Simulation summary

Crystal	Symmetry	System	Functional	Remark	Result
Cd2ZnO3	C2/m	-	GGA-PBEsol	-	volume 12.0 Å³/atom
ordered Si0.5Sn0.5	R-3m, no. 166	substitutional cobalt on the silicon site, 1 of 14 replaced	GGA-PBEsol	doubtful: the moment doesn't fit the electron count, so bands are partly filled on this k-mesh	net spin moment of the cell 0.784 μB; largest spin moment on one atom 0.469 μB
BaPCl	Cc, no. 9	(010) surface plane, 4.7 Å thick film	HSE06@PBE	-	electron affinity 2.17 eV
C54-titanium disilicide	-	(100) surface plane, 4.8 Å thick film	GGA-PBE	-	density of states within about 0.2 eV of the Fermi level 0.620 states/eV per atom
HfWO4	Cmmm, no. 65	substitutional indium on the tungsten site, 1 of 4 replaced	WC	-	density of states within about 0.4 eV of the Fermi level 0.466 states/eV per atom
CuPt-ordered Ga0.5Al0.5As	R3m, no. 160	(11-20) surface plane, 12.1 Å thick film	HSE06@PBE	-	ionization potential 5.49 eV
HfSnTe4	I-4, no. 82	(001) biaxial strain, ε_∥ = -1.2%	GGA-PBE	-	lattice constant a 6.406 Å; lattice constant c 11.81 Å
alpha-cristobalite-like CO2	P41212	(100) surface, 4.0 Å film	r²SCAN	-	electron affinity 3.04 eV
ordered In0.4Ga0.6As	R3m, no. 160	-	GGA-PBE	-	volume 26.1 Å³/atom
bismuth tellurochloride	P6_3mc, no. 186	nanosheet, 2-layer slab	PBE+D3(BJ)	-	cleavage energy 0.35 J/m2
Ti3O	P-31c, no. 163	substitutional nitrogen on the oxygen site (site 1 of 2), 1 of 12 replaced	GGA-PBE	-	substitution energy 1.72 eV
HfSnSe4	-	nanosheet	GGA-PBE	-	density of states within about 0.4 eV of the Fermi level 0.212 states/eV per atom